Ni31Si12 (P321), (10-11) surface, ending in 2 Ni over NiSi by DFT-r2SCAN => work function 4.64 eV
(10-11) In3Sr9O2 surface (P-3m1), Sr6O2-terminated, with Sr beneath by DFT-r2SCAN => work function 2.78 eV
(001) Y2B5 surface (P21/c), terminated by a half-occupied layer of Y, with B beneath by DFT-r2SCAN => work function 3.04 eV
Yb2Ge (Pnma), (001) surface, ending in Yb over Ge by DFT-r2SCAN => work function 3.24 eV